Simulation summary

## Na2LiP3O9·4H2O (space group P-1)
r²SCAN+rVV10 results
ρ: 2.17 g/cm^3
formation energy with respect to competing phases: 27 meV per atom
atomisation energy per atom: 4.44 eV atom⁻¹

## ThRu2 (space group Fd-3m), spin polarization neglected
r2SCAN results
ρ: 12.97 g/cm^3
atomisation energy per atom: 6.48 eV atom⁻¹
total DOS at the Fermi energy: 1.334 per eV per atom